Computed values

According to PET-MAD-S 1.6 (machine-learned potential), ordered Al0.25Ga0.75As (Pm-3m) has a Hill shear modulus of 38.37 GPa, a VRH Young's modulus of 99.79 GPa and an energy of mixing ΔE_mix (reference states: AlAs and GaAs, both in space group Fm-3m) of 1.382 meV/atom.
According to PBE+D3, cadmium telluride (CdTe) has a Hill shear modulus of 12.67 GPa, a VRH Young's modulus of 34.36 GPa, a stiffness matrix element C11 of 49.56 GPa, a stiffness matrix element C12 of 34.99 GPa, a stiffness matrix element C44 of 18.35 GPa and a ν (Hill average) of 0.356. Experimentally, it has a shear modulus of 14.2 GPa, a Young's modulus of 37 GPa (zincblende), a C11 of 53.3 GPa (zinc blende), a C12 of 36.8 GPa (298 K), a C44 of 20.44 GPa (zincblende, 300 K) and a Poisson's ratio of 0.41 (zincblende).
According to SevenNet-0 (machine-learned potential), the strontium hafnium niobium oxide Sr4HfNb3O12 (P-1) has a Hill shear modulus of 57.94 GPa, a VRH Young's modulus of 154.9 GPa, a maximum zone-centre vibrational frequency of the computational cell of 713.7 cm^-1, an energy of mixing ΔE_mix (reference states: SrHfO3 and SrNbO3, both in space group Pnma) of 21.48 meV/atom, a ν (Hill average) of 0.337 and a longitudinal wave speed cL in a polycrystal of 6.220 km s⁻¹.
According to PET-OMAD-S (machine-learned potential), NbMo2 intermetallic (Fmmm) has a Hill shear modulus of 75.46 GPa and a VRH Young's modulus of 203.3 GPa.
According to Stillinger-Weber (force field), ordered CdS0.5Te0.125Se0.375 (P3m1) has a Hill shear modulus of 33.65 GPa, a VRH Young's modulus of 84.00 GPa, a stiffness matrix element C11 of 102.3 GPa, a stiffness matrix element C12 of 34.52 GPa, a stiffness matrix element C13 of 30.07 GPa and a stiffness matrix element C33 of 106.8 GPa.
According to SevenNet-l3i5 (machine-learned potential), ordered CdS0.2Se0.8 (R3m) has a Hill shear modulus of 14.33 GPa, a VRH Young's modulus of 38.98 GPa, a stiffness matrix element C11 of 69.37 GPa, a stiffness matrix element C12 of 36.63 GPa, a stiffness matrix element C13 of 32.85 GPa and a stiffness matrix element C33 of 73.77 GPa.
According to PET-OMat-S (machine-learned potential), Ta4Nb4CP7 (Imm2) has a Hill shear modulus of 109.9 GPa, a VRH Young's modulus of 277.6 GPa, a maximum zone-centre vibrational frequency of the computational cell of 436.9 cm^-1 and an energy of mixing ΔE_mix (reference states: TaNbP2 and TaNbC2, both in space group Pmm2) of 52.14 meV/atom.
At the PET-MAD-S 1.6 (machine-learned potential) level, Cd8Zn4SeS7Te4 (P1) shows a Hill shear modulus of 17.15 GPa, a VRH Young's modulus of 46.44 GPa, a maximum zone-centre vibrational frequency of the computational cell of 302.7 cm^-1 and an energy of mixing ΔE_mix (reference states: Cd2ZnSe2Te and Cd2ZnS2Te, both in space group Cm) of -3.264 meV/atom.
At the PET-OMAD-S (machine-learned potential) level, Al5P2As3 (Cm) shows a Hill shear modulus of 37.92 GPa, a VRH Young's modulus of 97.12 GPa, a ν (Hill average) of 0.280, a Vickers hardness predicted by an empirical model of 5.726 GPa, a longitudinal wave speed cL in a polycrystal of 6.230 km s⁻¹ and a vt (polycrystal) of 3.441 km s⁻¹.
At the MACE-MPA-0+D3(BJ) (machine-learned potential) level, HfGe5N4O6 (Cm) shows a Hill shear modulus of 69.11 GPa, a VRH Young's modulus of 180.3 GPa, a maximum zone-centre vibrational frequency of the computational cell of 805.7 cm^-1, a ν (Hill average) of 0.305, a longitudinal wave speed cL in a polycrystal of 6.257 km s⁻¹ and a vt (polycrystal) of 3.317 km s⁻¹.
At the SevenNet-0 (machine-learned potential) level, TiSiC2 (P63mc) shows a Hill shear modulus of 68.00 GPa, a VRH Young's modulus of 182.5 GPa, a stiffness matrix element C11 of 319.2 GPa, a stiffness matrix element C12 of 161.3 GPa, a stiffness matrix element C13 of 143.5 GPa and a stiffness matrix element C33 of 228.8 GPa.
According to PET-MAD-S 1.6 (machine-learned potential), AgCuAl3 intermetallic (P3m1) has a Hill shear modulus of 35.33 GPa, a VRH Young's modulus of 94.55 GPa, a stiffness matrix element C11 of 167.4 GPa, a stiffness matrix element C12 of 77.15 GPa, a stiffness matrix element C13 of 59.02 GPa and a stiffness matrix element C33 of 153.3 GPa.